Calculations on the reaction [C6H6N]* + Ru(tmm)(CO)3 → [C6H6N]Ru(tmm)(CO)2* + CO (Ru(tmm)(CO)3 = tricarbonyl(trimethylenemethane)ruthenium) at a full inhibitor layer of aniline (bound by aniline → C6H6N* + ½ H2; 4.5 per nm²), less one molecule per cell, on clean TiN(100) (1.78 nm² cell) with r²SCAN+rVV10 (remark: not checked against measurements; an unconfirmed saddle) yield an energy of the transition state with respect to the separated reactants of 1.88 eV and an ETS − EIS, with the adsorbed state as initial state (IS) of 2.31 eV.
Calculations on molybdenum incorporated on the aluminum sublattice in α-AlF3 (R-3c) with DFT (r2SCAN) yield a minimum Mo–F interatomic distance in charge state +2 of 1.86 Å, a Mo off-site displacement, q = +2 of 0.01 Å, a minimum Mo–F interatomic distance in charge state +1 of 1.94 Å, a Mo off-site displacement, q = +1 of 0.00 Å, a minimum Mo–F interatomic distance in charge state 0 of 2.02 Å and a Mo off-site displacement, q = 0 of 0.00 Å.
Calculations on the band of the bend of CH bonded to two C and Hf (the 4th highest in wavenumber of 5 such; 6 modes per cell) at the reacting site after the step O-H* + Hf(MeCp)2Me(OMe) → O-Hf(MeCp)2(OMe)* + CH4 on (101) surface of α-cristobalite SiO2 with 4.9 Q³ silanols/nm² (1.6 nm² cell) with DFT-PBEsol (remark: not checked against measurements; the product may have lower forms; rough, from few k-points) yield an absolute IR intensity A per cell (E ∥ surface, both directions summed) of 150 km/mol.
With B2GP-PLYP-D3(BJ)//ωB97X-D3(BJ), we obtain for the gas-phase dissociation CrO2HEt → CrO2Et + H (remark: not checked against measurements; the double hybrid and the other functionals disagree; spin-contaminated) a dissociation energy at 0 K of 3.46 eV.
Calculations on the polar Pca2₁ phase of ZrO2 with 18.8 cat.% Ti (stress-free, one quasi-random Zr26Ti6O64 cell) with hybrid DFT (HSE06) (remark: not checked against measurements) yield a computed energy band gap (counting any defect levels) of 4.71 eV.
With DFT (r2SCAN), we obtain for Al-terminated θ-CuAl2(110) with 4.3 Cl atoms per nm², deposited at random and annealed (mean of 2 samples, cut with its top layer 1.35 Å above the next (Al) layer, termination variant 1, 163 Å² surface cell) an average Al–Cl bond length between deposited atoms and the substrate of 2.35 Å.
With DFT (r2SCAN), we obtain for an O atom (bonded to 2 In and 1 Ga; 2.79 Å from the defect) at an O vacancy holding two H (charge 0; as two H on metals; the missing O was bonded to 1 In and 2 Ga; nearest metals Ga at 1.8 Å, In at 2.2 Å, Ga at 2.5 Å, Ga at 2.9 Å and Ga at 3.5 Å) in amorphous InGaO_x (In/Ga = 3/1) (remark: not checked against measurements; a learned potential made the glass; with the core hole its sign may differ) a ΔEB(O 1s, initial state) with respect to the pristine-film O average of -0.94 eV and an initial-state O 1s core-level binding energy shift relative to the same atom in the defect-free structure of -0.03 eV.
Calculations on the ligand transfer O* + Hacnac → O-H* + acnac* (acnac = 4-iminopent-2-en-2-olate), which hands acnac to a top Zr atom (originally bonded to 6 O) on bare monoclinic ZrO2(-111) (1.33 nm² cell) with r²SCAN+rVV10 (remark: not checked against measurements; the barrier may be largely the molecule's release from another site) yield a forward activation barrier starting from the adsorbed reactant of 0.41 eV, an ETS − E_separated reactants of -1.68 eV and a reverse activation barrier, Ea,rev of 0.41 eV.
With HSE06 on r²SCAN geometries, we obtain for an In atom (neighbours O at 2.07, 2.12, 2.21, 2.21, 2.25 and 2.37 Å; nearest metal Ga at 3.08 Å; 3.73 Å from the defect) at an O vacancy holding one H (charge 0; as H on metal; the missing O was bonded to 2 In, 1 Ga and 1 Zn; nearest metals Zn at 2.0 Å, In at 2.3 Å, In at 2.3 Å, Ga at 2.3 Å and Ga at 3.3 Å) in a-InGaZnO (In:Ga:Zn = 4:1:1) (remark: not checked against measurements; a learned potential made the glass; it may ionize in a larger cell; this method's Ga and In couplings were 30 to 70% too small in two measured radicals; the isotropic part lacks core polarization; this form is never the stable one in HSE06) a Fermi contact term for ¹¹⁵In of 77.7 MHz, a ¹¹⁵In hyperfine interaction along the principal axis of weakest coupling of 77.0 MHz, a ¹¹⁵In hyperfine coupling tensor principal component (intermediate in magnitude) of 77.6 MHz and a largest-magnitude eigenvalue of the In-115 hyperfine matrix of 78.6 MHz.
With r²SCAN-D4/SMD//B3LYP-D4, we obtain for the breaking of the Si-O bond in a cluster model of SiO2, Si(OSiH3)F2-OSiH3, on reaction with HF in the aqueous phase (6 further explicit waters, etchant at 1 mol/L, associative path) (remark: this method missed its lab check) an overall free-energy barrier ΔG‡ (25 °C, largest climb from the reactants or any earlier minimum) of 35.7 kJ mol⁻¹ and a log10(k_Eyring/s⁻¹) per bond at 25 °C with 1 mol/L etchant of 6.5.
With PBE0-D3(BJ)/SMD//B3LYP-D4 with no outer waters, we obtain for the conversion of [Ni(H2O)6]²⁺ to dissolved [Ni(C3H2O4)(H2O)4] in water with uptake of one C3H2O4²⁻ and loss of 2 H2O (ligand, in any protonation state: malonate) (remark: the same calculation in ωB97M-V/SMD missed its lab check; the method's mean absolute error on like measurements is 8.8 log units) a base-10 logarithm of the binding constant K at 25 °C of 14.9.
Calculations on a Zn atom (with a share of the trapped electrons; neighbours O at 1.98, 2.05 and 2.07 Å; nearest metal In at 2.57 Å; 2.03 Å from the defect) at an O vacancy (charge 0; the missing O was bonded to 3 In and 1 Zn; nearest metals In at 1.7 Å, Zn at 2.0 Å, In at 2.5 Å, In at 2.9 Å and In at 2.9 Å) in low-density amorphous InGaZnO4 (5.53 g/cm³) with DFT (r2SCAN) (remark: such values missed their lab check; a learned potential made the glass) yield a ⁶⁷Zn quadrupolar coupling constant C_Q of 16.3 MHz and an electric-field-gradient (EFG) asymmetry η of 0.39.
With r²SCAN on r²SCAN+rVV10 geometries, we obtain for As in place of N at the 180° domain wall on (11-20) in wurtzite AlN (the armchair inversion boundary, charge 0, one defect per 107 Å² of wall) (remark: not checked against measurements) a defect–domain-wall binding energy (positive = attractive) of 0.034 eV and a magnitude of ΔE between the domains on either side of the wall of 0.000 eV.
With DFT-PBEsol, we obtain for O at the Rh(111)/TiN(111) coincidence interface with Ti-terminated TiN (one solute atom per 1.00 nm², matched at 16:13 surface cells, rotated by 13.9°, TiN strained by -0.4% and -0.4%) (remark: not checked against measurements; an idealized interface, with no sites tried inside the TiN) a segregation energy from interstitial solution in bulk rhodium to the energetically most favourable site (negative if bound) of -2.91 eV.
Calculations on the reaction IrCp(CO)2(g) + 5 O2(g) → Ir(s) + 5 CO2(g) + 2 CO(g) + 5/2 H2(g) with ωB97M(2) with measured sublimation enthalpies (remark: the same calculation in ωB97M-V missed its lab check) yield a reaction enthalpy ΔH at T = 298 K of -19.87 eV.
Calculations on amorphous indium zinc oxide (In:Zn = 1:5 in atomic ratio) with interstitial hydrogen (150-atom sample no. 6) with DD-PBE0 (remark: a learned potential made the glass; not checked against measurements) yield a level depth EC − ε(+1/-1) with each charge at its own most stable site (charge -1 limited to the hydride form) of -0.47 eV and a depth of the thermodynamic transition level ε(+1/-1) below the CBM, using the most stable site for each charge of -0.45 eV.
Calculations on a shorted capacitor of wurtzite Al0.67Sc0.33N (0001) between Al(111) electrodes (8 cation planes thick, ordered alloy with zigzag chains of the rarer cation, fcc Al strained to fit the film, abrupt single-domain model, with 1/3 N added for each outermost cation at its top interface, polarized toward the top interface) with PBEsol on r²SCAN+rVV10 geometries (remark: not checked against measurements; an electrode reconstructed; an electrode reconstructed in the reference capacitor) yield a Φn(top interface) − Φn(stoichiometric top interface) of -0.24 eV.
Calculations on the F⁻-assisted reaction SiF3-OSiH3 + H2O (aq, Si-O cleavage, SiO2 cluster model) (3 further explicit waters, etchant at 1 mol/L, associative path) with PBE0-D3(BJ)/SMD//B3LYP-D4 (remark: this method missed its lab check) yield a complexation free energy at 25 °C (reactant complex minus separated reactants) of 34.7 kJ mol⁻¹, a relative free energy ΔG of the adduct IM1 at 25 °C (separated reactants taken as zero) of -30.3 kJ mol⁻¹, a free energy of the second transition state (formation of the Si–O bond) relative to the isolated reactants at 25 °C of -9.1 kJ mol⁻¹, a second-intermediate free energy referenced to the free reactants (adduct, 25 °C) of -24.2 kJ mol⁻¹, a G(INT3, adduct) − G(separated reactants) at 25 °C of 6.3 kJ mol⁻¹ and a G(TS4) − G(separated reactants) for Si–F cleavage with H transfer at 25 °C of 25.3 kJ mol⁻¹.
With B3LYP-D4/C-PCM with no outer waters, we obtain for aqueous [Au(C2H4O2)(OH)(H2O)2]²⁺ (square planar, singlet, ligand bound by 1 carboxyl O, protonated at carboxyl O; ligand, in any protonation state: acetate) a bond length r(Au–O) to the ligand's carboxyl group of 1.997 Å, a bond length R(Au–OH) of 1.959 Å, a minimum Au–O(H2O) bond distance of 2.033 Å and a longest Au–water bond distance of 2.061 Å.
With r²SCAN+rVV10//rev-vdW-DF2, we obtain for the reaction TiF* + H* → Ti* + HF* on Si-terminated C54-TiSi2(111) (remark: the same calculation in rev-vdW-DF2 missed its lab check; the saddle is only one stage's, and another may be higher; DFT didn't follow the whole path; the saddle is mainly another motion than the bond's breaking) an Ea relative to separately adsorbed reactants of 2.22 eV.
With r²SCAN-D4//rev-vdW-DF2, we obtain for solid Hf(C5Me5)(C9H13N2)(Me)2 (C9H13N2 has SMILES CC(C)(C)N=Cc1ccc[n-]1) (molecular crystal, space group P21/c, 4 formula units per primitive cell) (remark: the same calculation in rev-vdW-DF2 missed its lab check on differences between like compounds) an electronic sublimation energy (no vibrational corrections) of 119.1 kJ mol⁻¹, a ΔH_subl at 298 K (est., static energy less 2RT) of 114.2 kJ mol⁻¹ and a D4 vdW part of the vibrationless sublimation energy of 81.3 kJ mol⁻¹.
Calculations on a defect pair of interstitial carbon and interstitial fluorine in c-Si (charge 0, Cs symmetry, local vibrational mode: the 3rd highest of 3, mainly a stretch of Si-F) with HSE06 at r²SCAN's lattice yield a harmonic wavenumber for a supercell of 64 lattice sites with single-k-point sampling of 723 1/cm.
Calculations on the Σ21 (4-21)[11-2] symmetric tilt grain boundary in fcc Rh with PBEsol + Landauer transport (remark: the same calculation in r2SCAN missed its lab check) yield an area-normalized resistance of 0.327 fΩ m², a mean electron reflectance of 43.3 % and an area-normalized Landauer conductance of 1.323 ×10¹⁵ S/m².
With ωB97M-V//ωB97X-D3(BJ), we obtain for the gas-phase dissociative electron attachment e⁻ + HfMe2 → HfMe + CH3⁻ (remark: not checked against measurements; the spin-orbit correction may lower a closed shell slightly too much) a thermochemical onset at 0 K of 2.98 eV.